Computed values

Crystal	Space group	measured	Method	Computed lowest direct bandgap [eV]
SnO2	Pnma	SnO2 (P42/mnm): band gap = 3.54 eV	evGW@r²SCAN	3.480